First-principles data

compound, space group, case, theory, holes' deformation potential [eV]
Al2Te2Se, Cc, -, "strained cells' levels (r²SCAN, without spin-orbit coupling)", 1.4
Li2MgGeTe4, I-4, -, "strained cells' levels (r²SCAN, without spin-orbit coupling)", 1.1
CuGa2AsTe2, I-4m2, "temperature: 300, bands: hse06, carriers: holes, doping: 19", "strained cells' levels (r²SCAN, without spin-orbit coupling)", 2.5
LaPN2, C2/c, -, "strained cells' levels (r²SCAN, without spin-orbit coupling)", 1.7
Na5SiAs3, P21/c, -, "strained cells' levels (r²SCAN, without spin-orbit coupling)", 1.4
tin niobate (SnNb2O6), C2/c, -, "strained cells' levels (r²SCAN, without spin-orbit coupling)", 3.8
cesium telluride (Cs2Te), Pnma, -, "strained cells' levels (r²SCAN, without spin-orbit coupling)", 1.2
Bi2OSe2, P4/nmm, -, "strained cells' levels (r²SCAN, without spin-orbit coupling)", 2.9
Sc2GeTe4, C2/m, "temperature: 600, bands: hse06, carriers: holes, doping: 19", "strained cells' levels (r²SCAN, without spin-orbit coupling)", 1.4
Sr4BiNTe, I4mm, -, "strained cells' levels (r²SCAN, without spin-orbit coupling)", 1.6
SrNb8O14, Pbam, -, "strained cells' levels (r²SCAN, without spin-orbit coupling)", 1.1
TlTeI3, P21/c, "temperature: 900, bands: hse06, carriers: holes, doping: 19", "strained cells' levels (r²SCAN, without spin-orbit coupling)", 1.5
ordered ZnSiSb0.5As1.5, C2, "temperature: 600, bands: hse06, carriers: holes, doping: 19", "strained cells' levels (r²SCAN, without spin-orbit coupling)", 1.6
CsGaS2-mC16, -, -, "strained cells' levels (r²SCAN, without spin-orbit coupling)", 0.8
Sr3Ga2P4, C2/c, -, "strained cells' levels (r²SCAN, without spin-orbit coupling)", 2.0
Ga4SnSe7, Pc, -, "strained cells' levels (r²SCAN, without spin-orbit coupling)", 0.7
NaZn2GaTe4, I-42m, -, "strained cells' levels (r²SCAN, without spin-orbit coupling)", 1.1